Calculated properties

Formula & Space group & Method & Single-crystal elastic constant C11 [GPa] & Single-crystal elastic constant C12 [GPa] & Single-crystal elastic constant C13 [GPa] & Single-crystal elastic constant C22 [GPa] & Single-crystal elastic constant C23 [GPa] & Single-crystal elastic constant C33 [GPa] \\
\hline
La5MnOs3O16 & P-1 & r2SCAN+U & 231 & 112 & 121 & 234 & 118 & 200 \\